DFT results

Task: estimate the r²SCAN result for Sr2LaOsO6 (No. 4).
Answer: calculated minimum direct band gap 1.53 eV

Task: estimate the r²SCAN result for LiMgPtSb (F-43m).
Answer: enthalpy of formation -0.66 eV/atom

Task: estimate the PBEsol+DMFT at 600 K with a fixed double counting result for NiHf2S4 (No. 12) (double counting: fixed, kelvin: 600).
Answer: percentage of magnetic-ion-derived states at the poorer edge of the DMFT gap E_g, reported as 0 if E_g is zero or set by a wide band 0.0 %

Q: What does PBE give for LiLa2FeO6 (No. 87)?
A: The ρ is 6.34 g/cm^3, the decomposition energy (negative if stable) is -62 meV atom⁻¹ and the cohesive energy (E_coh) is 5.88 eV/atom.

Task: estimate the HSE06 result for LiRuO3 (No. 161).
Answer: calculated minimum direct band gap 1.81 eV

Q: What does r2SCAN+rVV10 give for K2OsI6 (P4/mnc)?
A: The largest atomic magnetic moment is 1.29 Bohr magnetons and the saturation magnetization is 0.00 T.

Task: estimate the r²SCAN result for ScBC2N2 (R-3m).
Answer: V/N 12.4 Å³ per atom

Q: What does r²SCAN give for MnRhGe (P-62m)?
A: The ρ is 8.63 g/cm^3, the decomposition energy (negative if stable) is -78 meV atom⁻¹, the cohesive energy (E_coh) is 4.71 eV/atom and the D(E_F) is 0.27 per eV per atom.